Task: estimate the B3LYP-D4/C-PCM result for TS3 for Nb–O bond cleavage in NbO(OH)2-ONbO(OH)2 (Nb2O5 cluster model) by aqueous HF2⁻ (3 further explicit waters, etchant at 1 mol/L, a path on which the metal first binds the new group; at this point: H transfer).
Answer: Nb–O distance to the leaving group 2.009 Å and magnitude of the imaginary vibrational frequency 477 1/cm

Q: What does ωB97X-D3(BJ) give for gaseous Nb(OH)2⁺ (triplet, cation of: dihydroxoniobium)?
A: The center–ligand internuclear distance R(Nb–O) is 1.850 Å and the angle between two Nb–O bonds is 179 deg.

Task: estimate the ωB97X-D3(BJ) result for gaseous NbOBr2⁺ (singlet, cation of: dibromooxoniobium).
Answer: interatomic distance d(Nb-O) 1.646 Å, center–ligand internuclear distance R(Nb–Br) 2.348 Å, angle between two Nb–Br bonds 110 deg and Br–Nb–O angle 107 deg

Q: What does ωB97X-D3(BJ) give for gaseous Nb(OMe)3 (name: trimethoxoniobium)?
A: The center–ligand internuclear distance R(Nb–O) is 1.853 Å and the angle between two Nb–O bonds is 120 deg.

Q: What does ωB97X-D3(BJ) give for gaseous Nb(OEt)⁻ (quartet, anion of: ethoxoniobium)?
A: The interatomic distance d(Nb-O) is 1.950 Å.

Task: estimate the B3LYP-D4/C-PCM result for the TS2 structure on the Nb–O cleavage pathway of NbO(OH)2-ONbO(OH)2 (a molecular model of Nb2O5) reacting with H3PO4 in water (3 further explicit waters, etchant at 1 mol/L, a path on which the metal first binds the new group; at this point: H transfer).
Answer: Nb–O distance to the leaving group 1.947 Å and magnitude of the imaginary vibrational frequency 328 1/cm

Task: estimate the ωB97X-D3(BJ) result for gaseous NbO(NH2)2⁻ (singlet, anion of: diamidooxoniobium).
Answer: interatomic distance d(Nb-O) 1.719 Å, center–ligand internuclear distance R(Nb–N) 2.032 Å, angle between two Nb–N bonds 133 deg, min ∠N-Nb-O 113 deg and largest angle subtended at Nb by N and O 114 deg

Q: What does PBE0-D3(BJ) give for gaseous NbOBr3?
A: The d(Nb-O), centre to ligand is 1.668 Å, the d(Nb-Br), centre to ligand is 2.422 Å, the IAO atomic charge at the Nb centre is 1.28 e and the Bader charge of the central Nb atom is 2.30 e.

Task: estimate the ωB97X-D3(BJ) result for gaseous Nb(O)H (name: hydridooxoniobium).
Answer: interatomic distance d(Nb-O) 1.673 Å, interatomic distance d(Nb-H) 1.788 Å and H–Nb–O angle 107 deg

Task: estimate the B3LYP-D4/C-PCM result for the second transition state in the aqueous cleavage of the Nb-O bond of NbO(OH)2-ONbO(OH)2 (a cluster model of Nb2O5) by H2O2 (keeping its O-O bond) (3 further explicit waters, etchant at 1 mol/L, a path on which the metal first binds the new group; at this point: H transfer).
Answer: Nb–O distance to the leaving group 2.138 Å and magnitude of the imaginary vibrational frequency 445 1/cm

Task: estimate the B3LYP-D4/C-PCM result for transition state 1 of the NbO(OH)2-ONbO(OH)2 + HF2⁻ reaction in water (Nb–O scission, cluster model of Nb2O5) (3 further explicit waters, etchant at 1 mol/L, a path on which the metal first binds the new group; at this point: Nb-F forms and H transfer).
Answer: Nb–O distance to the leaving group 1.959 Å, magnitude of the imaginary vibrational frequency 95 1/cm, interatomic distance r(Nb-F) for the developing bond 3.010 Å and angle between the forming bond and the leaving-group bond 80 deg

Task: estimate the ωB97X-D3(BJ) result for the gas-phase proton-transfer reaction NbBr5 + HCOOH → Nb(HCOO)Br4 + HBr.
Answer: length of the newly formed Nb–O bond in the first product 2.16 Å, Nb–O Mayer bond order in the first product (new bond) 1.14, Hirshfeld atomic charge of niobium in product 1 0.69 e, length of the newly formed H–Br bond in the second product 1.42 Å and BO_Mayer(H–Br) of the new bond in product 2 0.99

Q: What does ωB97X-D3(BJ) give for gaseous Nb(O)H2⁺ (triplet, rearranged, cation of: dihydridooxoniobium) (remark: a ground state's spin is unsure)?
A: The interatomic distance d(Nb-O) is 1.640 Å and the smallest Nb–H separation is 2.135 Å.